DFT results

With HSE06+SOC, we obtain for the interface of In$_{0.125}$Al$_{0.625}$Ga$_{0.25}$N with GaN, (0001) orientation, at the in-plane lattice constant of GaN a conduction-band edge of GaN above that of In$_{0.125}$Al$_{0.625}$Ga$_{0.25}$N of -0.333 eV, a calculated E$_g$(In$_{0.125}$Al$_{0.625}$Ga$_{0.25}$N) of 3.817 eV and a calculated E$_g$(GaN) of 3.223 eV.
Calculations on Cd0.5Mg0.5Se0.0625Te0.9375/CdTe on CdTe(001) with HSE06+SOC yield a conduction-band edge of CdTe above that of Cd$_{0.5}$Mg$_{0.5}$Se$_{0.0625}$Te$_{0.9375}$ of -0.380 eV, a valence-band edge of Cd$_{0.5}$Mg$_{0.5}$Se$_{0.0625}$Te$_{0.9375}$ above that of CdTe of -0.322 eV, a calculated E$_g$(Cd$_{0.5}$Mg$_{0.5}$Se$_{0.0625}$Te$_{0.9375}$) of 1.969 eV and a calculated E$_g$(CdTe) of 1.266 eV.